Simulation summary

HSE06 predicts that the Si–Si complex (Si_Hf–Si_Hf) in monoclinic HfO2 (charge +1, spin 1/2, about C1 symmetry, nucleus: Hf with 7 O at 2.01 to 2.27 Å, 2.27 Å from the atom with the most spin) (remark: the isotropic part lacks core polarization) has a ¹⁷⁷Hf A-tensor eigenvalue of smallest magnitude of -20.3 MHz, a ¹⁷⁷Hf principal hyperfine coupling constant (middle by magnitude) of -20.7 MHz and a ¹⁷⁷Hf principal hyperfine coupling constant (largest in magnitude) of -23.5 MHz.